Calculated properties

Calculations on an O atom (bonded to 2 Ga and 1 Zn at 1.83 to 1.97 Å) in amorphous phase of InGaZnO4 (3 K/ps quench) (defect-free, melt-quenched sample 3) with r2SCAN with semicore states (remark: such values missed their lab check; a learned potential made the glass) yield a ¹⁷O quadrupolar coupling constant C_Q of 5.92 MHz.